DFT results

Compound  Symmetry  Method  Result
trigonal WMoN2  P3m1, No. 156  DFT (PBE)  N(E) within ~0.4 eV of E_F 0.397 states/eV per atom
monoclinic YScAl4N6  Cm, No. 8  DFT (PBE)  cell volume per atom 10.2 A^3/atom